Simulation summary

Q: What does RPBE ΔSCF on r²SCAN+rVV10 geometries give for a C atom (in CO; bonded to O, and to 2 Mo of the surface) of reacted Mo(CO)6 (split into C5MoO5 (on Mo and O) and CO (on Mo)) on Mo(110) surface with a 1/2 ML (2×1) oxygen overlayer in threefold sites (0.89 nm⁻² coverage) (remark: not checked against measurements; other products may be lower)?
A: The core-level C 1s binding-energy shift (relative to C bonded to O and Mo in gaseous hexacarbonylmolybdenum, after adding the adsorbate-free surface's work function) is -3.06 eV.

Q: What does HSE06 ΔSCF on r²SCAN+rVV10 geometries give for a C atom (in C12H31N4W; bonded to 3 H and N; C-N 1.47 Å; one of 2 alike) of reacted W(NtBu)2(NMe2)2 (turned into C12H31N4W (with H from the slab, on O)) on (0001)-oriented crystalline SiO2 (α-quartz) with 9.7 geminal surface hydroxyls per nm² (0.70 nm⁻² coverage) (remark: not checked against measurements; other products may be lower)?
A: The core-level C 1s binding-energy shift (relative to C bonded to 3 H and N in gaseous W(NtBu)2(NMe2)2) is 0.32 eV.

Task: estimate the PBEsol ΔSCF on r²SCAN+rVV10 geometries result for a C atom (in C6H6N; bonded to N and 2 C) of the adsorbed product of the step aniline → NHPh* + H* (aniline dissociates at a bond to H) on bare Cu(111) slab (1.14 nm⁻² coverage) (remark: not checked against measurements; the product may have lower forms).
Answer: core-level C 1s binding-energy shift (relative to C bonded to N and 2 C in gaseous aniline, after adding the adsorbate-free surface's work function) -1.11 eV

Q: What does HSE06 ΔSCF on r²SCAN+rVV10 geometries give for a C atom (in C7H9Ru; bonded to 3 H and C) of the adsorbed product of the step O-H* + Ru(EtCp)2 → O-Ru(EtCp)* + EtCpH on monoclinic HfO2(-111) hydroxylated to 2.3 bridged and 2.3 terminal OH groups/nm² (0.76 nm⁻² coverage) (remark: not checked against measurements; the product may have lower forms)?
A: The core-level C 1s binding-energy shift (relative to C bonded to 3 H and C in gaseous Ru(EtCp)2) is -0.45 eV.

Q: What does r²SCAN ΔSCF on r²SCAN+rVV10 geometries give for a C atom (in C2H6Ga; bonded to 3 H and Ga; one of 2 alike) of the adsorbed product of the step O-H* + GaMe3 → O-GaMe2* + CH4 on hydroxylated wurtzite ZnO(0001) surface with 5.6 OH per nm² in bridge sites (0.92 nm⁻² coverage) (remark: not checked against measurements; the slab has an unscreened polarization field; the product may have lower forms)?
A: The core-level C 1s binding-energy shift (relative to C bonded to 3 H and Ga in gaseous GaMe3) is -2.59 eV, the initial-state part of the C 1s shift (relative to C bonded to 3 H and Ga in gaseous GaMe3) is -1.55 eV and the final-state (screening) part of the C 1s shift (relative to C bonded to 3 H and Ga in gaseous GaMe3) is -1.04 eV.

Q: What does r²SCAN ΔSCF give for C on Al's site next to Si on Al's site in α-Al2O3 [R-3c] (charge +2, atom: C with 3 O at 1.30 Å, part of the defect) (remark: such values missed their lab check; less sure, as charge may have moved towards the hole)?
A: The core-level C 1s binding-energy shift (relative to C on Al's site at charge +1) is 0.36 eV and the final-state (screening) part of the C 1s shift (relative to C on Al's site at charge +1) is 0.04 eV.

Task: estimate the RPBE ΔSCF on r²SCAN+rVV10 geometries result for a C atom (in C4MoO4; bonded to O and Mo, and to 3 Rh of the surface) of reacted Mo(CO)6 (split into C4MoO4 (on Rh) and 2 × CO (on Rh)) on bare Rh(111) slab (1.01 nm⁻² coverage) (remark: not checked against measurements; other products may be lower).
Answer: core-level C 1s binding-energy shift (relative to C bonded to O and Mo in gaseous hexacarbonylmolybdenum, after adding the adsorbate-free surface's work function) -2.82 eV

Q: What does PBEsol ΔSCF on r²SCAN+rVV10 geometries give for a C atom (in C6H18HfN3; bonded to 3 H and C; one of 2 alike) of the adsorbed product of the step N-Hf(NEtMe)3* + NH3 → N-Hf(NH2)(NEtMe)2* + HNEtMe (earlier: Hf(NEtMe)4 binds at N-H and loses NEtMe as HNEtMe) on β-Si3N4(0001) slab terminated by 6.0 NH2 and 6.0 NH per square nanometer of surface (0.67 nm⁻² coverage) (remark: not checked against measurements; the product may have lower forms)?
A: The core-level C 1s binding-energy shift (relative to C bonded to 3 H and C in gaseous Hf(NEtMe)4) is -1.57 eV.

Q: What does PBEsol ΔSCF on r²SCAN+rVV10 geometries give for a C atom (in C5H8O2; bonded to O and 2 C, and to Ge of the surface) of reacted acetylacetone (enol) (inserted into a surface Ge-Si bond) on Si0.5Ge0.5(100), with OH on each dimer's Si and H on its Ge, on alternate sides of the row (coverage 0.82 per nm²) (remark: not checked against measurements; one random arrangement of the alloy; other products may be lower)?
A: The core-level C 1s binding-energy shift (relative to C bonded to O and 2 C in gaseous Hacac, 1.25, 1.43 and 1.50 Å from its heavy neighbours) is -2.31 eV.

Q: What does HSE06 ΔSCF on r²SCAN geometries give for the F-C pair (F(i)–C(Si)) in diamond cubic elemental silicon (charge -1, atom: C with 4 Si at 1.97 to 2.07 Å and 1 F at 2.46 Å, part of the defect) (remark: such values missed their lab check; one k-point can split like atoms by about 0.3 eV)?
A: The core-level C 1s binding-energy shift (relative to C on Si's site at charge 0) is -0.72 eV.

Q: What does r²SCAN ΔSCF on r²SCAN+rVV10 geometries give for a C atom (in C2H6Si; bonded to 3 H and Si, and to Ru of the surface) of the adsorbed product of the step SiMe3* → SiMe2* + Me* (earlier: SiMe3(NMe2) dissociates at its bond to NMe2) on bare Ru(0001) slab (0.99 nm⁻² coverage) (remark: not checked against measurements; the product may have lower forms)?
A: The core-level C 1s binding-energy shift (relative to C bonded to 3 H and Si in gaseous SiMe3(NMe2), after adding the adsorbate-free surface's work function) is -0.97 eV, the initial-state part of the C 1s shift (relative to C bonded to 3 H and Si in gaseous SiMe3(NMe2), after adding the adsorbate-free surface's work function) is 1.88 eV and the final-state (screening) part of the C 1s shift (relative to C bonded to 3 H and Si in gaseous SiMe3(NMe2), after adding the adsorbate-free surface's work function) is -2.85 eV.

Task: estimate the RPBE ΔSCF on r²SCAN+rVV10 geometries result for a C atom (bonded to 3 H and C; C-C 1.50 Å) of intact adsorbed acetylacetone (enol) on pristine (001) facet of C54-type TiSi2 (0.64 nm⁻² coverage) (remark: not checked against measurements; the thin slab distorts; the surface is metastable, as it has a lower form; the hole is probably overscreened in this small cell; a charge-transfer final state, so the main line may lie higher).
Answer: core-level C 1s binding-energy shift (relative to C bonded to 3 H and C in gaseous Hacac, 1.50 Å from its heavy neighbour, after adding the adsorbate-free surface's work function) -1.43 eV

Task: estimate the HSE06 ΔSCF result for a C atom (bonded to 3 Si at 1.78 to 1.81 Å; 1.9 Å from the defect's centre; 1.2 Å into the 4H-SiC from the interface) at interstitial H (charge -1; 0.6 Å into the amorphous SiO2 from the interface) in a stack of SiO2/4H-SiC(1-100) interface (remark: atoms' shifts narrowly missed their lab check; one small model of the interface; the H stays a proton, with its electrons on the stack's own atoms).
Answer: core-level C 1s binding-energy shift (relative to the mean line inside the 4H-SiC without the defect) -2.06 eV

Task: estimate the HSE06 ΔSCF on r²SCAN geometries result for the H-C pair (H(i)–C(Si)) in 4H-carborundum (4H polytype, charge -1, on the Si site with 4 C at 1.88 to 1.89 Å, atom: C with 1 H at 1.11 Å and 3 C at 1.62 to 1.63 Å, part of the defect) (remark: such values missed their lab check; it made C-H's shift too negative).
Answer: core-level C 1s binding-energy shift (relative to the mean over C's sites in the perfect crystal) 1.12 eV

Task: estimate the r²SCAN ΔSCF result for the H-C pair (H(i)–C(i)) in carbon [Fd-3m] (charge +1, atom: C with 1 H at 1.01 Å and 3 C at 1.30 to 1.45 Å, part of the defect) (remark: such values missed their lab check; it made C-H's shift too negative).
Answer: core-level C 1s binding-energy shift (relative to the perfect crystal) -0.78 eV

Task: estimate the HSE06 ΔSCF on r²SCAN+rVV10 geometries result for a C atom (bonded to O, and to O and Ga of the surface) of intact adsorbed CO on amorphous InGaZnO4 with 6.9 OH per nm² (coverage 0.86 per nm²) (remark: not checked against measurements; one small patch, and a learned potential made the glass; the surface is metastable, as it has a lower form; at best metastable, as a reacted form is lower; a bond of the surface opens; less sure, as electrons probably drifted into a level that the hole pulls down).
Answer: core-level C 1s binding-energy shift (relative to C bonded to O in gaseous CO) -3.94 eV